Simulation summary

compound, space group, case, method, remark, result
monoclinic O₂Zr, -, "(La(Zr) + Si(Zr)) complex, q = -1", DFT-r2SCAN, such values missed their lab check, "O 1s initial-state CLS (binding-energy scale, perfect-crystal reference) of one atom at a distance of 4.1 Å from the defect centre -0.63 eV"
pristine β-Ga₂O₃(010), -, "Si atom (in Cl4Si2; bonded to 2 Cl and Si, and to O of the surface; Si-Cl 2.04 Å, Si-Si 2.36 Å, Si-surface O 1.60 Å) of reacted Si2Cl6 (split into Cl4Si2 (on O) and 2 × Cl (on Ga)), θ = 0.73 nm⁻²", HSE06 ΔSCF on r2SCAN+rVV10 geometries, "not checked against measurements; the surface is metastable, as it has a lower form; other products may be lower", Si 2p3/2 core-electron binding energy shift (ΔCEBE) relative to Si bound to 3 Cl and Si in an isolated Si₂Cl₆ molecule -1.74 eV
amorphous AlF3, -, "reaction Al* + 3 F* + TMEDA(g) → Al vacancy + AlF3(TMEDA)(g) (TMEDA = tetramethylethylenediamine) at a top Al atom (originally bonded to 5 F), 1.39 nm² cell", rev-vdW-DF2//r2SCAN+rVV10, not checked against measurements; one site of one small amorphous model, overall reaction energy per removed atom 1.69 eV
NiPr₂⁻ formation from WCl₅(NiPr₂) by gas-phase DEA with loss of neutral WCl₅, -, -, r2SCAN-D4//ωB97X-D3(BJ), not checked against measurements, minimum energy thermochemically required for the reaction at 0 K 1.26 eV
monoclinic HfO₂, #14, "(Al(Hf) + W(Hf)) complex, ground-state structure at each charge state q", DFT-HSE06, the supercell may bias an open shell's anisotropy; not checked against measurements, "ΔE^f (q = 0, hydrostatic, ΔV/V_0 = -1.5%) -184 meV; ΔE^f (q = 0, hydrostatic, ΔV/V_0 = +1.5%) 188 meV; formation energy at -2% (001) biaxial strain relative to the unstrained crystal, q = 0 -632 meV; formation energy at +2% (001) biaxial strain relative to the unstrained crystal, q = 0 514 meV; ΔE_f (q = 0) at -1% strain under uniaxial stress along [100] -54 meV; ΔE_f (q = 0) at +1% strain under uniaxial stress along [100] 58 meV"
rutile GeO₂, -, "Ru(Ge), total spin moment of 3 μB in the +1 charge state and 2 μB in the 0 charge state", DFT-r2SCAN, this method missed its lab check, (+1/0) thermodynamic transition level above the valence band edge 0.33 eV; (+1/0) thermodynamic transition level below the conduction band edge 2.18 eV
O₂Si, #92, "α-cristobalite type, shear plane (011), shear direction [100], other stresses relaxed to zero", HSE06 on r2SCAN geometries, the same calculation in r2SCAN missed its lab check; in r2SCAN an instability sets in before the peak, ideal shear strength (estimated at the r2SCAN peak strain) 18.1 GPa
N segregant at the Σ11 (113)[11̄0] STGB in fcc Au, -, "optimal segregation site, A = 0.71 nm² per solute atom", DFT-r2SCAN, -, distance from the N solute to the nearest Au atom 2.11 angstrom; Bader charge of the N solute -0.81 e; Voronoi atomic volume of segregated N 12.7 Å3